DFT results

GeAsP (No. 4) / r²SCAN + spin-orbit coupling (remark: The undoped crystal's own electrons and holes change the coefficient by 10 μV/K or more up to 10¹⁸ per cm³ at 900 K, and the second set's often at heavier doping and lower temperature too. Those values hang on the gap, and on giving electrons and holes the same relaxation time. r2SCAN usually makes a gap too narrow. HSE06 gives these bands a gap of 1.42 eV) / undoped conductivity over relaxation time (best conducting, 600 K): 0.00030 ×10¹⁸ per Ω m s / undoped conductivity over relaxation time (best conducting, 900 K): 0.021 ×10¹⁸ per Ω m s / undoped conductivity over relaxation time (second, 600 K): 0.00019 ×10¹⁸ per Ω m s / undoped conductivity over relaxation time (second, 900 K): 0.013 ×10¹⁸ per Ω m s / undoped conductivity over relaxation time (third, 600 K): 0.00018 ×10¹⁸ per Ω m s / undoped conductivity over relaxation time (third, 900 K): 0.013 ×10¹⁸ per Ω m s
half-Heusler ScPtSb (No. 216) / r²SCAN + spin-orbit coupling (remark: The undoped crystal's own electrons and holes change the coefficient by 10 μV/K or more up to 10¹⁸ per cm³ at 600 K and up to 10¹⁹ at 900 K, and the second set's often at heavier doping and lower temperature too. Those values hang on the gap, and on giving electrons and holes the same relaxation time. HSE06 gives these bands a gap of 0.79 eV) / undoped conductivity over relaxation time (300 K): 4.2e-05 ×10¹⁸ per Ω m s / undoped conductivity over relaxation time (600 K): 0.035 ×10¹⁸ per Ω m s / undoped conductivity over relaxation time (900 K): 0.42 ×10¹⁸ per Ω m s
AgIn₂AsTe₂ (No. 119) / r²SCAN + spin-orbit coupling (remark: The undoped crystal's own electrons and holes change the coefficient by 10 μV/K or more up to 10¹⁹ per cm³ at 300 K, up to 10¹⁹ at 600 K and up to 10²⁰ at 900 K, and the second set's often at heavier doping and lower temperature too. Those values, of which some even have their sign reversed, hang on the gap, and on giving electrons and holes the same relaxation time. r2SCAN usually makes a gap too narrow. HSE06 gives these bands a gap of 0.34 eV) / undoped conductivity over relaxation time (300 K): 0.25 ×10¹⁸ per Ω m s / undoped conductivity over relaxation time (600 K): 0.89 ×10¹⁸ per Ω m s / undoped conductivity over relaxation time (900 K): 1.9 ×10¹⁸ per Ω m s
BaRh2Si9 (C2/c) / HSE06 + spin-orbit coupling / undoped conductivity over relaxation time (third, 300 K): 0.0018 ×10¹⁸ per Ω m s / undoped conductivity over relaxation time (third, 600 K): 0.14 ×10¹⁸ per Ω m s / undoped conductivity over relaxation time (third, 900 K): 0.81 ×10¹⁸ per Ω m s